| Crystal | Space group | System | Method | Remark | Result |
|---|---|---|---|---|---|
| Pd4BaGe4 | I4/m | (100) slab, 8.6-Å-thick slab | DFT-r2SCAN | - | surface energy 0.69 J/m2 |
| Ni3Si4 | R-3m | (11-20) slab, 9.0-Å-thick slab | r2SCAN+rVV10 | - | work function 4.97 eV |
| Bi2AgRuO6 | R3 | - | DFT-PBEsol | doubtful: the moment doesn't fit the electron count, so bands are partly filled on this k-mesh | density of states within about 0.4 eV of the Fermi level 0.495 states/eV per atom; spin polarisation near the Fermi level -3.44 %; largest spin moment on one atom 0.317 μB |
| GaCsCl3 | P-1 | (010) slab, 13.3-Å-thick slab | DFT-r2SCAN | - | computed band gap 4.39 eV |
| NaZrS2 | R-3m | (11-20) surface, 9.1 Å film | DFT-PBEsol | - | work function 3.28 eV |
| Cu4Ag2As2Se3S5 | Cm | - | DFT-r2SCAN | - | density 5.122 g/cm³; mean distance to the nearest neighbour 2.316 Å; lattice constant a 10.41 Å; lattice constant b 7.964 Å; lattice constant c 7.956 Å; β of the conventional cell 90.41 ° |
| MoTaSe4 | - | chlorine dopant on a selenium site (next to 3 Ta) in a sheet, site fraction 1/24 | DFT-r2SCAN | - | substitution energy -0.62 eV |
| Sr2AgBi | Fm-3m | (110) surface, 14.0 Å film | optB86b-vdW | - | work function 3.16 eV |
| KMnSbI6 | P312 | - | DFT-r2SCAN | - | magnetic moment 0.56 μB/atom |
| SnAg7Au3 | P3m1 | - | HSE12 | - | density of states within about 0.4 eV of the Fermi level 0.224 states/eV per atom |
| CuAg4La5 | P4/mmm | (110) slab, 10.4-Å-thick slab | DFT-HSE06 | doubtful: it includes the strain energy of another functional's geometry | surface energy 0.79 J/m2 |
| Co2SrC2 | I4/mmm | manganese dopant on a cobalt site, site fraction 1/10 | DFT-r2SCAN | - | density of states within about 0.4 eV of the Fermi level 0.342 states/eV per atom |